Simulation summary

a-SiO2 (4.1 OH/nm²), tetrakis(tert-butoxo)hafnium adsorbed on a full inhibitor layer of acetic acid (bound by AcOH + OH* → C2H3O2* + H2O; 3.4 per nm²), less one molecule per cell,, 1.45 nm² surface unit cell by transition-state theory on optB88-vdW//r2SCAN+rVV10 (remark: not checked against measurements; one patch of a glass that a learned potential made; the slab has a lower form; with estimated vibrations) -> Arrhenius activation energy of molecular desorption at 250 °C 1.42 eV, log10 of the rate constant for non-dissociative desorption in s⁻¹ at 150 °C 6.3, log10 of the rate constant for non-dissociative desorption in s⁻¹ at 250 °C 9.6, log10 of the rate constant for non-dissociative desorption in s⁻¹ at 350 °C 11.8
F/NH-terminated amorphous Si3N4 (4.3 F nm⁻², 4.3 NH nm⁻²), MoCl5 adsorbed, 1.16 nm² surface unit cell by transition-state theory on rev-vdW-DF2//r2SCAN+rVV10 (remark: not checked against measurements; one patch of a glass that a learned potential made; the slab has a lower form) -> Arrhenius activation energy of molecular desorption at 250 °C 0.71 eV, log10 of the rate constant for non-dissociative desorption in s⁻¹ at 150 °C 9.2, log10 of the rate constant for non-dissociative desorption in s⁻¹ at 250 °C 10.8, log10 of the rate constant for non-dissociative desorption in s⁻¹ at 350 °C 11.9, log10 of the rate constant for non-dissociative desorption in s⁻¹ at 450 °C 12.6